Calculated properties

Gd2Ni7 in R-3m was studied in DFT-r2SCAN, where its width of hyperbolic range equals 0.00 eV.

MgPt2In in P4/mmm was studied in DFT-r2SCAN, where its width of hyperbolic range equals 0.00 eV.

diiron arsenide (Fe2As) in P4/nmm was studied in DFT-r2SCAN, where its width of hyperbolic range equals 0.00 eV.

Within DFT-r2SCAN, Pt4SnSb3 in Pmm2 is found to have a width of hyperbolic range of 0.00 eV.